Calculated properties

Compound  Space group  Case  Functional  Remark  Result
nickel monoaluminide  Pm-3m  pure shear stress on the (110) plane in the [1-10] direction  r²SCAN  -  min. phonon freq. (35% shear strain, small-supercell q-points, excl. Γ acoustic modes, imaginary if < 0) 3.67 THz; min. phonon freq. (45.5% shear strain, small-supercell q-points, excl. Γ acoustic modes, imaginary if < 0) 1.90 THz
4H-SiC:Cd (P63mc, [Cd] = 3.0×10²¹ cm⁻³, 6.25% of C sites)  -  uncharged dopants in a regular array, each on a hexagonal site next to 4 silicon atoms, r2SCAN lattice as before doping, 3m symmetry at the dopant, SOC ignored  TASK on r2SCAN geometries  not checked against measurements; the structure may be peculiar to so small a cell; another form is close in energy, and other methods may prefer it  host-core-aligned shift of the valence band maximum (VBM) with doping -0.266 eV; band-unfolding weight of the VBM state 71 %; Cd character of the VBM 0.3 %
monoclinic zirconia  P21/c  Ti_Zr-Mg_Zr complex, charge -1, spin 1/2, about C1 symmetry, nucleus: Zr with 7 O at 2.03 to 2.26 Å, 2.21 Å from the atom with the most spin  r2SCAN on HSE06 geometries  this charge is never the stable one; the isotropic part lacks core polarization; in a test radical the isotropic part was over 25% off the all-electron value  ⁹¹Zr dipolar hyperfine term T (A∥ = a_iso + 2T) 0.56 MHz
layered hexagonal (held flat) Zn0.67Mg0.33O with S on 2.08% of the anion sites  -  stress-free, one quasi-random Zn32Mg16O47S cell  HSE06 on r2SCAN+rVV10 geometries  not checked against measurements  valence band edge relative to the wurtzite VBM, with levels aligned at the anions 0.13 eV; conduction band edge position relative to the wurtzite conduction band edge, aligned at the anions 0.10 eV
wurtzite gallium nitride  -  Zn_Ga-Li_Ga complex, most stable configuration of each charge state  HSE06  the pair may not be bound; not checked against measurements  relaxation volume ΔV_rel of the -3 charge state, Fermi energy at the valence band edge 4.9 Å³; ΔV_rel (q = -3, EF = EC) -13.4 Å³; strain derivative of the defect formation energy, dE_f/dε, for biaxial tension in the (001) plane, q = -3, EF at the VBM -41 meV/%; strain derivative of the defect formation energy for uniaxial stress along [100] (tensile strain positive), charge state -3, EF at the VBM, minimum over defect orientations -15 meV/%; maximum strain derivative of the defect formation energy over orientations, uniaxial tension along [100], charge state -3, Fermi level at the VBM -12 meV/%
H interstitial in 10:1:1 (In:Ga:Zn) amorphous In-Ga-Zn oxide  -  mean across sites  HISS  a learned potential made the glass; not checked against measurements; some of its traps are shallow in r2SCAN, and may ionise in a larger cell  energy of a hydroxyl with two nearby trapped electrons relative to the hydride in charge state -1 -0.10 eV
zinc-blende SiGe  F-43m  interstitial Cu, an ordered alloy, net spin 0 μB at charge +1 and 1 μB at charge 0  DD-r2SCAN  such values missed their lab check  emission bandwidth at 0 K for electron capture by a center of charge +1 0.05 eV; free-to-bound emission linewidth at 0 K (hole capture in charge state 0) 0.06 eV
α-quartz GeO2  P3121  Hf on Ge's site next to Si on Ge's site, charge +1, spin 1/2, about C1 symmetry, nucleus: Ge with 4 O at 1.73 to 1.76 Å, 3.48 Å from the atom with the most spin  HSE06  HSE06, which gave the structure, may spread the hole too far; the isotropic part lacks core polarization  germanium-73 hyperfine tensor eigenvalue closest to zero 2.86 MHz; intermediate-magnitude principal value of the ⁷³Ge hyperfine tensor 3.09 MHz; principal ⁷³Ge HFCC of greatest magnitude 3.22 MHz
amorphous Nb2O5  -  reaction Nb-O + CH3OH → Nb-OCH3 + H-O of one molecule with one Nb-O bond, at one 1.83 Å bond picked as typical, with the attacked Nb bonded to 5 O, and the leaving O to 2 Nb at an angle of 136° to the bond  transition-state theory on r2SCAN+rVV10  not checked against measurements; a learned potential made the glass; other bonds change too; the search is unsure in glasses with a metal; the attacked bond doesn't fully break; includes a lasting rearrangement of the glass; the search may have missed a lower form; no tunnelling or back reaction  common logarithm of the rate per bond in s⁻¹ at sorption equilibrium with 1 bar of gas at 400 °C -0.5; common logarithm of the rate per bond in s⁻¹ at sorption equilibrium with 1 bar of gas at 900 °C 1.4
(V_O + H) near the interface of polar-oriented GaN with overlying SiO2  -  1.4 Å from the N-face GaN (000-1) interface (interface 2) into the amorphous SiO2  HISS  one site in one model; shallow levels aren't counted; the passivant doesn't stay bonded at the defect; a nearby site is lower; a lower state of another sort isn't counted; includes a wider rearrangement of the stack  preferred charge state in the p-type limit (Fermi level at the GaN VBM) 3 e; stable charge state at the CBM of GaN 1 e
gallium zinc oxide (amorphous, 1 Ga per 2 Zn)  -  O atom (bonded to 1 Ga and 3 Zn; 3.11 Å from the defect) at interstitial H (charge +1; as a hydroxyl; nearest metals Ga at 2.4 Å, Zn at 2.5 Å, Zn at 2.5 Å, Zn at 2.7 Å and Zn at 2.7 Å)  r²SCAN  not checked against measurements; a learned potential made the glass; includes a lasting rearrangement of the glass; without the cell's charged background, about 0.2 eV higher per unit of positive charge; with the core hole its sign may differ  initial-state O 1s binding energy relative to the average for oxygen in the defect-free film 0.72 eV; initial-state O 1s core-level binding energy shift relative to the same atom in the defect-free structure -0.05 eV
indium gallium oxide (amorphous, 3 In per 1 Ga)  -  O atom (of a hydroxyl; neighbours In at 2.29 Å (which has 6 O), In at 2.40 Å (6 O), In at 2.44 Å (6 O); H at 0.981 Å; 0.98 Å from the defect) at interstitial H (charge +1; as a hydroxyl; nearest metals In at 2.5 Å, In at 2.7 Å, In at 2.9 Å, In at 3.2 Å and In at 3.3 Å)  LAK ΔSCF on r2SCAN geometries  a learned potential made the glass; without the cell's charged background, about 0.2 eV higher per unit of positive charge  O 1s core-level binding energy shift relative to the O average in the defect-free film 1.51 eV
ruthenium monosilicide  Pm-3m  solute Cd atoms, rich limits from the elemental reference phases or the onset of spontaneous vacancy formation, neglecting secondary compound phases  optB86b-vdW on r2SCAN geometries  the same calculation in r2SCAN missed its lab check; may not be converged with the cell's size; this route is in doubt  Q (V_Ru mechanism, equilibrium, Ru-rich, from the most stable site) 7.07 eV; activation energy for Si-vacancy-mediated diffusion at equilibrium under Ru-rich conditions, referenced to the most stable site 2.10 eV; activation energy for Ru-vacancy-mediated diffusion at equilibrium under Si-rich conditions, referenced to the most stable site 5.27 eV; Q (V_Si mechanism, equilibrium, Si-rich, from the most stable site) 2.70 eV
a bilayer of HfSSe (Se-Hf-S from the bottom) on HfSSe (S-Hf-Se from the bottom) in AbC AbC stacking  -  sites lettered from the bottom, anions in capitals  HSE06 on r2SCAN+rVV10 geometries  not checked against measurements  calculated band gap Eg 1.5 eV
monoclinic hafnium oxide  P21/c  Ir_Hf, charge 0, spin 1/2, about C1 symmetry, nucleus: Hf with 7 O at 2.04 to 2.22 Å, 3.18 Å from the atom with the most spin  HSE06  hardly checked against measurements for such a metal; the isotropic part lacks core polarization  ¹⁷⁷Hf isotropic hyperfine parameter a_iso 20.4 MHz; ¹⁷⁷Hf anisotropic hyperfine parameter b (A∥ = a + 2b) 1.08 MHz
zinc-blende indium phosphide  F-43m  P_In-Be_In complex, charge 0, Cs symmetry, atom: the defect's Be, with 4 P as neighbours  r²SCAN  further local modes may be missing  highest local vibrational mode (LVM) frequency with only this atom allowed to move 443 cm-1; second-highest vibrational wavenumber from the single-atom partial Hessian (all other atoms frozen) 421 cm-1; lowest vibrational wavenumber from the single-atom partial Hessian (all other atoms frozen) 364 cm-1
Al3GaP4  P-43m  As_Ga, alloy with ordered site occupancies  G₀W₀@r2SCAN + r2SCAN relaxation energies  not converged with the cell's size; not checked against measurements  (2+/+) defect level above the top of the valence band 0.99 eV; (+/0) defect level above the top of the valence band 1.45 eV
α-quartz SiO2(0001) with 9.7 geminal silanols per nm²  -  ordered monolayer of the aminosilane C15H36N2Si (O-H* + R-SiMe2(NMe2) → O-SiMe2R* + HNMe2, R = 11-aminoundecyl)  optB88-vdW on rev-vdW-DF2 geometries  not checked against measurements; a small difference, which magnifies errors  reaction energy per additional molecule as coverage goes from 1.95 to 2.44 nm⁻² (negative if favourable) -1.4 eV; reaction energy per additional molecule as coverage goes from 2.44 to 3.25 nm⁻² (negative if favourable) -0.8 eV
a free-standing (001) film of 6 cation layers cut from polar orthorhombic (Pca21) ZrO2  -  polar axis c, 1×2 cell, with 2 × (OH⁻ added on the positive face and H⁺ added on the negative face), doped with 2 Dy for Zr and 1 O vacancy per 53 Å² cell, dopants in the outermost cation layer at the polarization's positive face  LDA on r2SCAN+rVV10 geometries  not checked against measurements; includes a lasting rearrangement of the host; sensitive to the arrangement of H  change in vacuum-level offset upon doping (positive-polarization face minus negative-polarization face) 0.19 eV
reaction Ru(acac)3(g) + 11/6 Al(CH3)3(g) → Ru(s) + 11/6 Al(acac)(CH3)2(g) + 2/3 CH3CHO(g) + 11/4 C2H4(g) + 5/6 CO2(g)  -  acac: acetylacetonate  ωB97M-V with measured sublimation enthalpies  this method missed its lab check  ΔHr at 298 K -3.07 eV
gallium zinc oxide (amorphous, 2 Ga per 1 Zn)  -  Ga atom (bonded to 4 O; 3.57 Å from the defect) at an O vacancy (charge +2; the missing O was bonded to 2 Ga and 1 Zn; nearest metals Zn at 2.6 Å, Zn at 3.0 Å, Ga at 3.1 Å, Ga at 3.2 Å and Ga at 3.6 Å)  r²SCAN  not checked against measurements; a learned potential made the glass; without the cell's charged background, about 0.2 eV higher per unit of positive charge; with the core hole its sign may differ  initial-state Ga 1s binding energy relative to the average for gallium in the defect-free film 0.59 eV; initial-state Ga 1s core-level binding energy shift relative to the same atom in the defect-free structure 0.30 eV
adsorbate-free GaAs(110)  -  reaction PH3(g) → PH2* + H* (dissociative adsorption; PH2 goes to the Al atom and H to the As atom) at two bonded surface atoms (bare Al and bare As), 1.35 nm² slab cell  ωB97M-V//r2SCAN+rVV10  r2SCAN+rVV10 missed its lab check on barriers  barrier height referenced to the adsorbed state 1.67 eV; ΔETS with reactants at infinite separation as reference 0.71 eV; activation energy for the back reaction 1.44 eV
reaction HfH(cyclo[CCHCHCHCH])Cp(NH)* → HfHCp(NH)* + cyclo[CCHCHCHCH]* on Hf/N-terminated HfN(100)  -  -  rev-vdW-DF2  this method puts whole depositions too far uphill  reaction energy with each species adsorbed separately 0.67 eV
gas-phase formation of Ta(OH)4Br and HBr from Ta(OH)3Br2 and H2O by protonolysis  -  -  PW6B95-D3(BJ)//ωB97X-D3(BJ)  the same calculation in ωB97M-V missed its lab check on activation energies  enthalpy of the singlet transition state for step 2 of 2 relative to the separated reactants at 298 K -12.6 kJ/mol